compound & space group & method & result \\
\hline
AuSc$_6$S$_4$ & Cmcm & DFT (r2SCAN) & elastic constant (C11) 164 GPa; elastic constant (C12) 83.6 GPa; elastic constant (C13) 52.1 GPa; elastic constant (C22) 152 GPa; elastic constant (C23) 64.7 GPa; elastic constant (C33) 181 GPa \\
Y$_2$NiPdO$_6$ & P2$_1$/c & r2SCAN+U & elastic constant (C44) 94.2 GPa; elastic constant (C55) 61.1 GPa; elastic constant (C66) 94.0 GPa; elastic constant (C15) 3.8 GPa; elastic constant (C25) 3.8 GPa; elastic constant (C35) -6.6 GPa \\
C$_7$H$_2$BrF$_4$NO & P-1 & r2SCAN+rVV10 & elastic constant (C11) 19.1 GPa; elastic constant (C12) 12.5 GPa; elastic constant (C13) 15.7 GPa; elastic constant (C22) 28.1 GPa; elastic constant (C23) 9.2 GPa; elastic constant (C33) 42.3 GPa \\
MnTiWO$_6$ & P-31c & r2SCAN+U & elastic constant (C11) 304 GPa; elastic constant (C12) 141 GPa; elastic constant (C13) 66.1 GPa; elastic constant (C33) 152 GPa; elastic constant (C44) 48.0 GPa; elastic constant (C15) -0.6 GPa \\
HgVTeO$_6$ & C2/c & DFT (r2SCAN) & elastic constant (C44) 23.1 GPa; elastic constant (C55) 26.3 GPa; elastic constant (C66) 57.0 GPa; elastic constant (C15) 7.6 GPa; elastic constant (C25) 10.0 GPa; elastic constant (C35) 13.9 GPa \\
LuInO3 & Pnma & DFT (r2SCAN) & elastic constant (C11) 352 GPa; elastic constant (C12) 140 GPa; elastic constant (C13) 129 GPa; elastic constant (C22) 169 GPa; elastic constant (C23) 123 GPa; elastic constant (C33) 280 GPa \\
Yb$_2$ZnOsO$_6$ & C2/m & DFT (r2SCAN) & elastic constant (C46) 6.6 GPa \\
Ba$_2$AuIn$_3$ & Cm & DFT (r2SCAN) & elastic constant (C44) 22.9 GPa; elastic constant (C55) 11.3 GPa; elastic constant (C66) 20.5 GPa; elastic constant (C15) -0.5 GPa; elastic constant (C25) 2.6 GPa; elastic constant (C35) -5.0 GPa \\